Q: What does rev-vdW-DF2//r2SCAN+rVV10 give for the reaction [C6H6N]* + Hf(NMe2)4 → NMe2* + [C6H6N]Hf(NMe2)3 (Hf(NMe2)4 = tetrakis(dimethylamido)hafnium) at a full inhibitor layer of aniline (bound by aniline + OH* → C6H6N* + H2O; 4.6 per nm²) on hydroxylated m-HfO2(-111) (2.3 terminal OH/nm², 2.3 bridging OH/nm²) (1.31 nm² cell) (remark: not checked against measurements; from a constrained structure, not a true saddle)?
A: The ETS relative to the separated reactants is 7.34 eV and the activation barrier relative to the adsorbed state is 7.89 eV.